Computed values

zinc-blende GeSi, Ru_i | r2SCAN with HSE06 band edges (remark: a lower state may be missing; such peaks were too low in GaN) | vertical emission energy for radiative electron capture by the +1 state: 0.87 eV
gaseous (cyclopentadienyl)tris(dimethylamido)hafnium (HfCp(NMe2)3), N atom (bonded to 2 C and Hf; one of 3 alike), isolated molecular species | HSE06 ΔSCF on r2SCAN+rVV10 geometries (remark: its lab check passed, but lacked some of these elements) | N 1s photoelectron peak position on a vacuum-referenced binding-energy scale calibrated with one experimental line: 402.93 eV | ΔE_B(N 1s) relative to N bound to 3 H in NH3(g): -2.59 eV
a-Si3N4 surface bearing 4.3 NH2 groups and 4.3 NH groups per nm², Mo(CO)6 adsorbed on a full inhibitor layer of butanoic acid (bound by nPrCOOH + NH2* → C4H7O2* + NH3; 4.3 per nm²), less one molecule per cell,, at a gas pressure of 10 Pa, in a 1.16 nm² simulation cell | transition-state theory on optB88-vdW//r2SCAN+rVV10 (remark: not checked against measurements; one patch of a glass that a learned potential made; the slab has a lower form; with estimated vibrations) | log10 of the equilibrium fractional coverage by the intact molecule at 250 °C, ignoring reactions: -5.5
InGaZnO4 with an amorphous structure, In atom (bonded to 5 O and 1 H; to 6 O without the defect; 1.98 Å from the defect) at an O vacancy holding one H (charge -1; as H on metal; the missing O was bonded to 2 In, 1 Ga and 1 Zn; nearest metals In at 2.1 Å, Ga at 2.1 Å, Zn at 2.2 Å, In at 2.3 Å and Zn at 3.3 Å) | r2SCAN (remark: not checked against measurements; a learned potential made the glass; it may ionize in a larger cell; metals trap two of the electrons, and in HSE06 such forms are almost never as stable as charge +1; without the cell's charged background, about 0.2 eV higher per unit of positive charge; with the core hole its sign may differ) | In 1s binding energy shift in the initial-state approximation, relative to the In mean in the pristine film: 0.11 eV | defect-induced initial-state shift in the In 1s binding energy of the same atom: 0.10 eV
the reaction Ni(CH2CHCH)(Cp)* → Ni(Cp)* + CH2CHCH* on Si-terminated NiSi2(111) | harmonic transition-state theory on RPBE//rev-vdW-DF2 (remark: DFT didn't follow the whole path) | log10 k_fwd (s⁻¹) at 200 °C: 10.8 | log10 k_fwd (s⁻¹) at 300 °C: 11.2 | log10 k_fwd (s⁻¹) at 400 °C: 11.5 | 300 °C reverse rate constant per site at unit coverages, log10(k/s⁻¹): 4.5
AlH(CH3)Cl adsorbed on Al-terminated theta-CuAl2(001) | optB88-vdW//rev-vdW-DF2 (remark: the same calculation in rev-vdW-DF2 missed its lab check on binding energies) | Gibbs adsorption energy within the harmonic approximation at 200 °C and 10 Pa: -0.43 eV | Gibbs adsorption energy within the harmonic approximation at 300 °C and 10 Pa: -0.17 eV | Gibbs adsorption energy within the harmonic approximation at 400 °C and 10 Pa: 0.10 eV
hydroxyl-terminated cubic bixbyite Y2O3(111) carrying 3.1 bridging OH groups per nm², after 2.1 OH groups per nm² were each replaced by one Cl, cell area 1.94 nm² | r2SCAN+rVV10 | N_broken (back bonds, per cell): 0.0
gas-phase dissociation CMe2 → CMe + CH3 | ωB97M-V//ωB97X-D3(BJ) (remark: not checked against measurements; a ground state's spin is unsure) | bond dissociation energy D_0: 3.57 eV
the stacking fault on (1 1 0) with displacement vector 1/4[1 -1 1] in C11b WSi2 | r2SCAN | V_xs/A: -0.06 Å | nearest-neighbor Si-Si distance (shortest): 2.57 Å | shortest Si-W contact: 2.59 Å | nearest-neighbor W-W distance (shortest): 3.18 Å
gas-phase dissociative electron attachment e⁻ + GeMe3(OSiMe3) → GeMe3⁻ + OSiMe3 | ωB97M-V//ωB97X-D3(BJ) (remark: not checked against measurements) | minimum energy thermochemically required for the reaction at 0 K: 3.56 eV
SiO2 film on the Si(110) substrate, O atom (bonded to 2 Si at 1.63 to 1.64 Å with an angle of 144°; 3.3 Å from the defect's centre; 0.9 Å into the amorphous SiO2 from the interface) at a Si dangling bond (backed by three Si, a centre of the Pb family) (charge +1; 1.0 Å into the Si from the interface) in a stack | r2SCAN ΔSCF on HSE06 geometries (remark: atoms' shifts narrowly missed their lab check; one small model of the interface) | O 1s core-level shift relative to the same atom in the defect-free structure: 0.37 eV
gaseous Ir(CO)3, name: tricarbonyliridium | ωB97M-V//ωB97X-D3(BJ) | Ir 5d contribution to the hole orbital after ionisation without geometry relaxation: 31 % | C 2p contribution to the hole orbital after ionisation without geometry relaxation: 27 % | C 2s contribution to the hole orbital after ionisation without geometry relaxation: 13 % | O 2p contribution to the hole orbital after ionisation without geometry relaxation: 12 % | Ir 6s contribution to the hole orbital after ionisation without geometry relaxation: 9 % | vacated-MO fraction outside the free atoms' occupied AO shells (vertical ionization): 9 %
pair of neutral Sn and I atoms in vacuum, lowest state found, referenced to the free atoms | scalar-relativistic PBE0 (remark: not checked against measurements) | interaction energy at a separation of 0.8 Å: 760.2 eV | interaction energy at a separation of 0.9 Å: 484.5 eV | interaction energy at a separation of 1 Å: 308.1 eV | interaction energy at a separation of 1.1 Å: 198.4 eV | interaction energy at a separation of 1.2 Å: 130.3 eV | interaction energy at a separation of 1.3 Å: 87.12 eV
a single Rh adatom at a B step (with a triangular microfacet), with Ni in every second site of its edge, of Rh(111) | transition-state theory on PBEsol (remark: the same calculation in r2SCAN+rVV10 missed its lab check on barriers; functionals disagree on its spin; the added element's arrangement is assumed; the prefactor is assumed, and may be tenfold off) | step-down rate per path via exchange with a step-edge atom at 25 °C: 1.1e+09 s⁻¹ | step-down rate per path via exchange with a step-edge atom at 100 °C: 5.1e+09 s⁻¹ | step-down rate per path via exchange with a step-edge atom at 250 °C: 2.9e+10 s⁻¹ | step-down rate per path via exchange with a step-edge atom at 400 °C: 7.7e+10 s⁻¹
breakup of free AlCl(NH3)⁻ (a cluster of weakly interacting fragments) into the AlCl⁻ anion and neutral NH3 | ωB97M-V//ωB97X-D3(BJ) (remark: not checked against measurements; the ion is at best metastable; a dipole-bound anion wouldn't show in this basis) | dissociation energy at 0 K: 0.19 eV
Mo(111) with one Mo atom 2.5 Å below the surface replaced by As | r2SCAN+rVV10 on rescaled rev-vdW-DF2 geometries (remark: the same calculation in rev-vdW-DF2 missed its lab check on pure metals) | substitution energy of As for Mo (As referenced to gas-phase AsH3 minus 3/2 H2, Mo to solid Mo): 0.26 eV | impurity segregation energy, E(this site) − E(same site type 5.2 Å deep): 0.21 eV
PO adsorbed on Si-terminated IrSi(011) (axes b < a < c) | rev-vdW-DF2 (remark: this method missed its lab check) | ΔE_form with H2O, PH3 and H2 gases as the energy reference: -1.91 eV
Ir(111)-(2×2)-O (θ = 1/4, fcc sites), C atom (bonded to H and 2 C, and to Ir of the surface) of intact adsorbed acetylacetone (enol), coverage = 0.98/nm2 | r2SCAN on r2SCAN+rVV10 geometries (remark: a bond of the surface opens) | initial-state Bader charge of C (no core hole): -0.12 e | Q_Bader of C (final state, incl. core-hole charge): -1.03 e | Bader electrons gained by the adsorbate upon core-hole creation (overestimates the charge transfer): 0.72
bare TiN(100), N atom (in C6H18N3Sn; bonded to 2 C and Sn, and to Ti of the surface; one of 2 alike) of reacted Sn(NMe2)4 (split into C6H18N3Sn (on Ti) and C2H6N (on Ti)), coverage 0.86 per nm² | r2SCAN on r2SCAN+rVV10 geometries (remark: other products may be lower) | initial-state Bader charge of N (no core hole): -1.24 e
monoclinic Ga2O3, O_i, charge -1, spin 1/2, about Ci symmetry, nucleus: O with 3 Ga at 1.81 to 1.95 Å, 4.59 Å from the atom with the most spin, mean of 2 alike | HSE06 (remark: this charge is never the stable one) | isotropic ¹⁷O HFCC: -7.21 MHz | ¹⁷O anisotropic hfi parameter (A∥ − a)/2: -1.69 MHz | ¹⁷O quadrupolar coupling constant C_Q: 6.49 MHz | η: 0.15 | spin density integrated over the atom's Voronoi cell: 0.009 electrons | s-projected spin magnetization within the atom's PAW sphere: 0.001 electrons
HfF4(100), reaction Hf* + F* + H2(g) → HfH* + HF(g) at a top Hf atom (originally bonded to 6 F), 1.52 nm² cell | ωB97M-V//r2SCAN+rVV10 (remark: not checked against measurements) | ligand-uptake reaction energy: 2.28 eV
aqueous [Mn(C2H8N2)(H2O)4]²⁺ ion, octahedral, sextet, ligand bound by 2 amine N; ligand, in any protonation state: ethylenediamine | B3LYP-D4/C-PCM with no outer waters | distance from the most positive H to its bonded O atom: 0.971 Å | vibrational ZPE: 550.0 kJ mol⁻¹ | coordination number of Mn: 6
gas-phase dissociative electron attachment e⁻ + ScEtCl2 → ScCl2⁻ + C2H5 | r2SCAN-D4//ωB97X-D3(BJ) (remark: not checked against measurements) | minimum energy thermochemically required for the reaction at 0 K: 1.38 eV
Cl⁺ elimination from RuClBr⁺ in vacuum to yield RuBr | ωB97M-V//ωB97X-D3(BJ) (remark: not checked against measurements) | dissociation energy at 0 K: 7.12 eV